Measurements on Ba2TiO4 (P21/c) find a density of 5.3 g/cm³ (pycnometric). Calculations on Ba2TiO4 [Cmcm] with DFT (r2SCAN) yield a density of 5.96 g/cm³, an energy above competing phases of 15 meV/atom and a cohesive energy of 6.15 eV/atom.
Calculations on HfO6Sr2Ti [I4/m] with DFT-PBE yield a density of 6.32 g/cm³, an energy above competing phases of 13 meV/atom and a cohesive energy of 6.59 eV/atom.
In experiments on BrCs (Pm-3m), the density is 4.44 g/cm³ (Tl-activated scintillator) and the cohesive energy is 141.9 kcal/mol. With DFT (r2SCAN), we obtain for B2 BrCs a density of 4.37 g/cm³, an energy above competing phases of -297 meV/atom and a cohesive energy of 3.03 eV/atom.
Calculations on BaCuLuTe3 [Cmcm] with r2SCAN+rVV10 yield a density of 6.99 g/cm³, an energy above competing phases of -33 meV/atom and a cohesive energy of 4.50 eV/atom.
With DFT (r2SCAN), we obtain for BPaRu3 [Pm-3m] a density of 12.45 g/cm³, a cohesive energy of 6.92 eV/atom and a states at Fermi level of 0.327 per eV per atom.
With DFT (r2SCAN), we obtain for As2SbSn [R-3m] a density of 6.70 g/cm³, a cohesive energy of 2.86 eV/atom and a states at Fermi level of 0.50 per eV per atom.
Calculations on CaLaTi2O6 [R32] with DFT (r2SCAN) yield a density of 5.23 g/cm³, an energy above competing phases of 8 meV/atom, a cohesive energy of 6.74 eV/atom and a states at Fermi level of 0.31 per eV per atom.
Experiment gives As (R-3m) a cohesive energy of 2.96 eV per atom (experimental). Experiment gives As (grey, trigonal, R-3m) a density of 5.73 g/cm³ (298 K). Calculations on As [I-43d] with DFT-PBE yield a density of 6.34 g/cm³, an energy above competing phases of 365 meV/atom, a cohesive energy of 2.60 eV/atom and a states at Fermi level of 0.38 per eV per atom.